| Formula | System | Functional | Remark | Result |
|---|---|---|---|---|
| clean W(110) | reaction HfCp(NMe2)3 → C11H22HfN3* + H* (by C-H scission; HfCp(NMe2)3 = (cyclopentadienyl)tris(dimethylamido)hafnium) at a full inhibitor layer of aniline (bound by aniline → C6H6N* + ½ H2; 2.0 per nm²), surface cell area 1.48 nm², p = 10 Pa | transition-state theory on optB88-vdW//r²SCAN+rVV10 | not checked against measurements; with estimated vibrations | log10 of the reverse rate constant in s⁻¹ (250 °C) 6.1; log10 of the reaction probability per collision (250 °C) -5.9 |
| clean Mo(110) | reaction Hf(NMe2)4 → C8H23HfN4* + H* (by C-H scission; Hf(NMe2)4 = tetrakis(dimethylamido)hafnium) at a full inhibitor layer of bis(dimethylamino)dimethylsilane (bound by SiMe2(NMe2)2 → SiC6H17N2* + ½ H2; 2.0 per nm²), surface cell area 1.54 nm², p = 10 Pa | transition-state theory on rev-vdW-DF2//r²SCAN+rVV10 | not checked against measurements; a product has no bond to the surface, and might desorb; an unconfirmed saddle; the inhibitors move aside, over an unknown barrier; with estimated vibrations | log10 of the reverse rate constant in s⁻¹ (250 °C) 5.7 |
| amorphous HfO2 with 6.7 OH/nm² | reaction [C4H4N]* + HfCl4 → Cl* + [C4H4N]HfCl3 at a full inhibitor layer of pyrrole (bound by pyrrole + OH* → C4H4N* + H2O; 3.3 per nm²), surface cell area 1.19 nm², p = 10 Pa | transition-state theory on r²SCAN+rVV10 | not checked against measurements; from a constrained structure, not a true saddle; in the adsorbed product the ligand only bridges to the surface; one patch of a glass that a learned potential made; other bonds change too; the products lie above the transition state; with estimated vibrations | log10 of the reverse rate constant in s⁻¹ (250 °C) 8.1 |
| bare Ru(0001) | reaction RuO4 → RuO3* + O* at a full inhibitor layer of 1,3-dimethylimidazol-2-ylidene (bound by IMe → C5H7N2* + ½ H2; 3.8 per nm²), 1.57 nm² cell, gas at 10 Pa | transition-state theory on rev-vdW-DF2//r²SCAN+rVV10 | not checked against measurements; from a constrained structure, not a true saddle; its electronic state is in doubt; the inhibitors move aside, over an unknown barrier; the top may be a constrained point on the way into the layer; with estimated vibrations | log10 of the reverse rate constant in s⁻¹ (250 °C) 8.0; log10 of the reaction probability per collision (250 °C) 0.0 |
| clean (100) surface of TiN | reaction MoCl5 → MoCl4* + Cl* at a full inhibitor layer of 1-hexyne (bound by BuCCH → C6H9* + ½ H2; 5.6 per nm²), less one molecule per cell,, surface cell area 1.78 nm², p = 10 Pa | transition-state theory on r²SCAN+rVV10 | not checked against measurements; from a constrained structure, not a true saddle; other bonds change too; the inhibitors move aside, over an unknown barrier; the top may be a constrained point on the way into the layer; with estimated vibrations | log10 of the reverse rate constant in s⁻¹ (400 °C) -7.7 |
| bare Cu(111) | reaction [C5HF6O2]* + HfCl4 → Cl* + [C5HF6O2]HfCl3* at a full inhibitor layer of hexafluoroacetylacetone (enol) (bound by Hhfac → C5HO2F6* + ½ H2; 2.7 per nm²), 1.48 nm² cell, gas at 10 Pa | transition-state theory on rev-vdW-DF2//r²SCAN+rVV10 | not checked against measurements; a higher saddle may lie on the way; a product has no bond to the surface, and might desorb; from a constrained structure, not a true saddle; the top may be a constrained point on the way into the layer; with estimated vibrations | log10 of the reverse rate constant in s⁻¹ (250 °C) -4.3 |
| amorphous SiO2 with 4.1 OH/nm² | reaction SiMe(NMe2)3 → SiC7H21N3(H)* (in which the surface's O-H bond parts, with what it took from the surface in brackets; SiMe(NMe2)3 = tris(dimethylamino)(methyl)silane), surface cell area 1.45 nm², p = 10 Pa | transition-state theory on optB88-vdW//r²SCAN+rVV10 | r2SCAN+rVV10 missed its lab check on sticking probabilities; one patch of a glass that a learned potential made; the reference surface relaxed to a lower form; the slab has a lower form | log10 of the reverse rate constant in s⁻¹ (250 °C) 9.2 |
| amorphous Al2O3 with 7.2 OH/nm² | reaction O-H* + PH3 → O-PH2* + H2, surface cell area 1.11 nm², p = 10 Pa | transition-state theory on HSE06-D3(BJ)//r²SCAN+rVV10 | r2SCAN+rVV10 missed its lab check on sticking probabilities; one patch of a glass that a learned potential made; other bonds change too; the slab has a lower form | log10 of the reverse rate constant in s⁻¹ (250 °C) -9.4; log10 of the reaction probability per collision (250 °C) -21.8 |
| amorphous Si3N4 surface with 4.3 NH2 nm⁻² and 4.3 NH nm⁻² | reaction N-H* + Hf(NMe2)4 → N-Hf(NMe2)3* + HNMe2 (Hf(NMe2)4 = tetrakis(dimethylamido)hafnium), surface cell area 1.16 nm², p = 10 Pa | transition-state theory on ωB97M-V//r²SCAN+rVV10 | r2SCAN+rVV10 missed its lab check on sticking probabilities; crowded by its periodic images; includes a surface proton's move; its edge-sharing tetrahedra may be unusually reactive; one patch of a glass that a learned potential made; the slab has a lower form | log10 of the reverse rate constant in s⁻¹ (250 °C) 12.5 |